Simulation summary

Task: estimate the hybrid DFT (HSE06) result for wurtzite AlN with Zn on 25% of the cation sites and W on 8.33% of the cation sites (stress-free, one quasi-random Al32Zn12W4N48 cell, single domain) (remark: not checked against measurements).
Answer: elastic constant C11 308 GPa, elastic constant C12 120 GPa, elastic constant C13 101 GPa, elastic constant C33 301 GPa and elastic constant C44 89 GPa

Task: estimate the LAK on r2SCAN geometries result for an O atom (bonded to 1 In and 2 Zn; 3.35 Å from the defect) at an O vacancy (charge 0; the missing O was bonded to 1 In and 3 Zn; nearest metals Zn at 1.7 Å, In at 1.9 Å, Zn at 1.9 Å, Zn at 2.2 Å and Zn at 3.0 Å) in amorphous indium-zinc oxide (1:3 In:Zn) (remark: such values missed their lab check; a learned potential made the glass; it may ionize in a larger cell).
Answer: quadrupole coupling C_Q of ¹⁷O 4.74 MHz

Q: What does ωB97X-D3(BJ) give for the gas-phase reaction SiCl3(CH2CH2CH3) + HOSiH2OSiH2OH → SiCl2(CH2CH2CH3)(OSiH2OSiH2OH) + HCl (second reactant: a molecular model of a pair of neighbouring silanols; surface modeled: silica)?
A: The H-O Mayer bond order (longer reacting bond in the second reactant) is 0.93.

Task: estimate the ωB97M-V//PBE0-D3(BJ) result for the gas-phase reaction Al(N(CH3)2)2F → Al(N(CH3)2)(CH3N)F + CH3 (remark: not checked against measurements).
Answer: reaction enthalpy at 298 K 364.6 kJ/mol

Q: What does r2SCAN+rVV10 give for HfO2 with the monoclinic P21/c structure and 6.25% cationic substitution by Sn (polar-phase (001) in-plane lattice, ε_∥ = -2%, this phase in its lowest-energy epitaxial orientation, single quasirandom Hf30Sn2O64 supercell) (remark: not checked against measurements)?
A: The mean static permittivity (at fixed strain) is 16.5, the static permittivity normal to the film (at fixed strain, with its long axis along the film's normal and its twofold axis in the film's plane) is 14.4, the mean optical permittivity is 4.60, the lowest principal static permittivity (at fixed strain) is 13.9, the middle principal static permittivity (at fixed strain) is 17.3 and the highest principal static permittivity (at fixed strain) is 18.3.

Q: What does HSE06 on r2SCAN geometries give for an O atom (bonded to 1 In, 1 Ga and 1 Zn; 2.56 Å from the defect) at an O vacancy holding one H (charge +1; as H on metal; the missing O was bonded to 1 Ga and 2 Zn; nearest metals Ga at 1.5 Å, Zn at 2.0 Å, Zn at 2.6 Å, Ga at 2.9 Å and Ga at 2.9 Å) in amorphous InGaZnO4 (cooled at 3 K/ps) (remark: such values missed their lab check; a learned potential made the glass; includes a lasting rearrangement of the glass)?
A: The quadrupole coupling C_Q of ¹⁷O is 5.88 MHz.

Q: What does rev-vdW-DF2 give for the reaction Ru(CO)2* → Ru(CO)* + CO* on Ru(0001) precovered with 7.9 CO per nm² (1.02 nm² cell) (remark: this method missed its lab check on clean surfaces' barriers; an adsorbed state may be short-lived; the barrier may be too high, as the path starts above the reactants' lowest state)?
A: The activation barrier from the adsorbed reactant is 0.86 eV and the reverse activation barrier from the separately adsorbed products is 0.81 eV.

Task: estimate the optB88-vdW//rev-vdW-DF2 result for CH3NCH2* → CH3N* + CH2* on Ni/Si-terminated NiSi(111) (remark: the same calculation in rev-vdW-DF2 missed its lab check).
Answer: activation barrier from the adsorbed reactant 1.11 eV and energy of the transition state relative to the gas-phase reactant -1.30 eV

Q: What does ωB97M-V//r2SCAN+rVV10 give for the ligand transfer F* + AlCl(CH3)2 → CH3* + AlFCl(CH3), which hands CH3 to a top Ga atom (originally bonded to 3 F and 2 O; already with 1 CH3 in place of as many F) on fluorinated β-Ga2O3(010), θ(F) = 11.6 nm⁻² (surface area of 1.37 nm² per cell) (remark: not checked against measurements; includes a rearrangement after desorption; the ligand ends on another atom; the surface is metastable, as it has a lower form)?
A: The desorption energy of the gaseous product is -0.50 eV.

Q: What does r2SCAN+rVV10 give for monoclinic (P21/c) ZrO2 with Al on 6.25% of the cation sites, Ge on 3.12% of the cation sites and compensating vacancies on 1.56% of the O sites (stress-free, one quasi-random Zr29Al2GeO63 cell)?
A: The effective coordination number of Al is 5.1, the mean bond length of Al is 1.910 Å, the effective coordination number of Zr is 6.5, the mean bond length of Zr is 2.129 Å, the effective coordination number of Ge is 5.4 and the mean bond length of Ge is 1.903 Å.

Q: What does LAK on r2SCAN geometries give for an In atom (bonded to 5 O at 2.06 to 2.33 Å) in amorphous In-Ga oxide (In:Ga = 3:1) (defect-free, quenched sample 4) (remark: such values missed their lab check, which had only other elements; a learned potential made the glass)?
A: The quadrupole coupling C_Q of ¹¹⁵In is 402 MHz.

Task: estimate the DFT-PBEsol result for Al on Ga's site in zinc-blende GaSb (F-43m) (neutral) (remark: the host's gap nearly or wholly closes in this functional).
Answer: on-site force constant of Al (in any direction) 8.1 eV/Å²

Task: estimate the PBE0-D3(BJ) result for the gas-phase reaction BCl2(NEtMe) → BHCl2 + MeN=CHMe (remark: not checked against measurements).
Answer: reaction enthalpy at 298 K 219.2 kJ/mol and reaction entropy at 298 K and 1 bar 171 J/(mol K)

Task: estimate the hybrid DFT (HSE06) result for interstitial N in ZnTe (F-43m) (remark: a lower state may be missing; this method missed its lab check on levels).
Answer: emission width at 300 K (electron capture at charge 0) 0.31 eV

Task: estimate the DFT (r2SCAN) result for SiGe (space group F-43m) doped with 2.2×10²⁰ cm⁻³ Al occupying 0.926% of the Ge sublattice (ordered alloy, neutral dopants in a periodic supercell, undoped r2SCAN lattice parameters, without SOC) (remark: the same calculation in HSE06 missed its lab check).
Answer: optical effective mass of the holes 0.292 m_e and unscreened plasma energy 1.01 eV

Task: estimate the B3LYP-D4/C-PCM result for TS2 for cleavage of the Si–N bond of Si(OH)3–NHSiH3 (silicon nitride cluster model) by aqueous HF (3 further explicit waters, etchant at 1 mol/L, associative path; at this point: Si-N breaks).
Answer: Si-N distance (bond to the leaving group) 2.403 Å and magnitude of the imaginary frequency 158 cm-1